DFT results

Compound  Space group  System  Method  Remark  Result
La₂NiPtPd₄B  I4mm  -  WC  -  computed band gap 0.00 eV
U2Fe2Sn  P4/mbm  (100) surface, 3.6 Å film  LDA  -  net magnetic moment 0.62 μB/atom
WCrB₂  I4₁md  (100) facet, 6.0 Å film  PBEsol  -  mean distance to the nearest neighbour 1.981 Å; distance between the film's outermost nuclei 4.855 Å; shortest distance between two atoms 1.737 Å
Ca₂IrRhZn₄  Amm2  -  HSEsol+SOC  -  density of states within about 0.4 eV of the Fermi level 0.355 states/eV per atom
Ti₄Co  I4/m  (100) facet, 14.0 Å film  BEEF-vdW  doubtful: it includes the strain energy of another functional's geometry  surface energy 2.16 J/m2
BeCdSe₂  Pmc2₁  (110) facet, 13.5 Å film  HSE06  -  ionization energy 6.23 eV
Sc₃Mn₂PdGe₃  Amm2  (010) facet, 5.6 Å film  PBEsol+SOC  not the ground state  surface energy 2.04 J/m2
Ti6FeCo3Zn2  I4mm  -  r2SCAN  doubtful  formation energy -0.33 eV/atom